Task: estimate the r2SCAN result for the Co_i defect in B-Ta2O5 (remark: a lower state may be missing).
Answer: unpaired electron count at charge +5 2, unpaired electron count at charge +4 1, unpaired electron count at charge +3 0.0, unpaired electron count at charge +2 3 and unpaired electron count at charge +1 2

Q: What does r2SCAN+rVV10 give for the reaction Al-O + H2S → Al-SH + H-O of one molecule with one Al-O bond in vitreous LaAlO3 (reaction at Al in 4-fold O coordination, cleaving a representative 1.76 Å bond to O that is linked to 2 Al and 1 La at 120° and 134° to the cleaved bond) (remark: this method missed its lab check on reaction energies; a learned potential made the glass; other bonds change too; the search is unsure in glasses with a metal; the molecule falls apart with no barrier; the attacked bond doesn't fully break)?
A: The energy of reaction from the separated gas molecule and glass, negative when energetically favored is 2.07 eV.